DFT results

[rVV10] Mo4Se5STe2 in P1: hole mass (harmonic mean over directions) = 1.091 m_e
[rev-vdW-DF2] SrAu4In in F-43m: theoretical band gap = 0.00 eV
[r2SCAN] Mg5CdTe6 in P31m: density = 4.062 g/cm³, mean distance to the nearest neighbour = 2.801 Å, lattice constant a = 7.940 Å, lattice constant c = 7.484 Å, mean distance from the Mg site to its 4 nearest neighbours = 2.800 Å
[LDA] VSn in R-3m: formation energy = 0.28 eV per atom